Simulation summary

Ag_5 on Si(111) terminated with 1 ML CH3, counted as one CH3 per top Si atom, unreacted adsorbed state
functional: r2SCAN+rVV10
remark: this method missed its lab check; the program warned about an electronic state
energy of the heaped or upright form less the flat-lying form: 0.13 eV